Simulation summary

Task: estimate the r2SCAN+rVV10 result for W(CO)6 adsorbed on single-layer WSe2 without a substrate (associative (non-dissociative) adsorption at 0.66 nm⁻²).
Answer: min. nonbonded d(O···Se), O in adsorbate, Se in surface 3.44 Å

Q: What does HSE06 give for a nearest-neighbor Sc_Ga–V_N pair in wurtzite gallium nitride in P63mc (net charge -1, S = 1 spin state, roughly Cs-symmetric) (remark: the ground state is unsure)?
A: The integrated spin density summed over all Ga sites is 0.94 electrons, the integrated spin density summed over all N sites is 0.58 electrons and the integrated spin density summed over all Sc sites is 0.48 electrons.

Task: estimate the r2SCAN+rVV10 result for the etch step (*Ge)(*GeH)Ge(OH)2 + H2O(g) + H2O(g) → (*Ge)Ge(OH)3 + *GeH2 + H2O(g) (H2O breaking the Ge-Ge chain bond, with a second H2O as the proton's relay; once the site has reacted with 1 H2O) on H-Ge(110) surface with each top Ge atom singly terminated (lateral cell size: 1.36 nm²).
Answer: equilibrium length of the product's new Ge-O bond 1.79 Å and equilibrium length of the product's new Ge-H bond 1.52 Å

Q: What does r2SCAN give for Si diffusion along the Σ11 (332)[1-10] symmetric tilt grain boundary in bcc W (remark: this method missed its lab check)?
A: The energy of Si in the substitutional position above its ground-state configuration there is 0.00 eV, the energy of substitutional Si paired with an W-site vacancy, relative to the lowest-energy Si state there is 1.36 eV and the energy of interstitial or interstitialcy Si above the most favourable Si configuration there is 0.60 eV.

Task: estimate the r2SCAN + T-matrix and Boltzmann transport result for the point defect P_O in rhombohedral indium gallium zinc oxide in R3m (1 × 10²⁰ cm⁻³ defects in charge state +1, phosphorus relaxed away from the oxygen site surrounded by 3 Ga and 1 Zn, ordered structural model, phonon scattering by carriers ignored) (remark: this method missed its lab check on dopants that give free carriers; the defect's scattering is probably a little low; the real, disordered material conducts heat much less well).
Answer: lattice thermal conductivity along the c axis at 300 K 14.2 W/(m·K)

Task: estimate the r2SCAN result for the point defect N_i in trigonal ditungsten carbide in P-31m (most stable, N-for-C kick-out, N surrounded by 6 W, host C relaxed off lattice sites, μ_N from NH3 with loss of H2) (remark: not checked against measurements; the lowest interstitial has a host atom off its site, which may take a high barrier to reach; in the undisturbed crystal it would dissolve less, bind to vacancies more strongly and perhaps move faster).
Answer: E_sol (no ZPE) 1.94 eV and heat of solution with zero-point correction 1.52 eV

Task: estimate the PBEsol result for the band of the antisymmetric N-H stretch of hydrogen-bonded NH2 bonded to Si (one mode per cell) at the reacting site after the step N-H* + N-Hf(NH2)3* → (N)2Hf(NH2)2* + NH3 (earlier: HfCl4 binds at N-H and loses Cl as HCl, then NH3 replaces the grafted group's Cl with NH2, releasing HCl (three times)) on β-Si3N4(0001) with 6.0 NH2 and 6.0 NH per nm² (1.5 nm² cell) (remark: not checked against measurements; the product may have lower forms; rough, from few k-points).
Answer: IR band intensity per simulation cell (sum over both field directions parallel to the surface) 92 km/mol

Task: estimate the detailed balance with unit sticking on optB88-vdW//rev-vdW-DF2 result for the Rh(C2H4)2(acac) surface species on the (100) facet of Rh (acac: acetylacetonate) (remark: the same calculation in rev-vdW-DF2 missed its lab check on binding energies).
Answer: log10(k_des/s⁻¹) at 200 °C -12.1, log10(k_des/s⁻¹) at 300 °C -6.5 and log10(k_des/s⁻¹) at 400 °C -2.6

Task: estimate the TASK result for an O vacancy in the near-interface region of SiO2 on strained Si0.75Ge0.25(001) (matched to Si) (5.6 angstroms inside the SiO2 (amorphous) from interface 1) (remark: one site in one model; shallow levels aren't counted).
Answer: stable charge state across the Si0.75Ge0.25 band gap 0.00 e

Q: What does HSE06 give for C on Si's site near the interface of SiO2 on Si(001) (model 3) (within a-SiO2, 1.4 Å beyond interface 2, first shell of 4 O) (remark: one site in one model; one charge is only metastable; this method missed its lab check)?
A: The defect level (0/-1) above EV of silicon is 2.67 eV, the thermodynamic transition level (0/-1), energy below the conduction band minimum of Si is -1.54 eV, the (0/-1) charge transition level above the VBM of amorphous SiO2 is 6.73 eV and the thermodynamic transition level (0/-1), energy below the conduction band minimum of amorphous SiO2 is 0.75 eV.

Q: What does DD-PBE0 on HSE06 geometries give for a nearest-neighbor Sr_Hf–Ti_Hf pair in monoclinic hafnium oxide in P21/c (-1 charge state, S = 1/2, symmetry close to C1) (remark: this charge is never the stable one)?
A: The integrated spin density summed over all Hf sites is -0.02 electrons, the integrated spin density summed over all O sites is 1.03 electrons, the integrated spin density summed over all Sr sites is 0.01 electrons and the integrated spin density summed over all Ti sites is -0.02 electrons.

Q: What does harmonic transition-state theory on optB88-vdW//rev-vdW-DF2 give for Hf(NH)I3* → HfI3* + NH* on Hf/N-terminated HfN(100) (remark: the same calculation in rev-vdW-DF2 missed its lab check on barriers; no saddle was found on the path)?
A: The log10(k1/s⁻¹), forward step, T = 200 °C is -12.3, the log10(k1/s⁻¹), forward step, T = 300 °C is -7.7, the log10(k1/s⁻¹), forward step, T = 400 °C is -4.5 and the log10 of the reverse rate coefficient in s⁻¹ per surface site at 300 °C, for unit coverages of the reacting species is 10.5.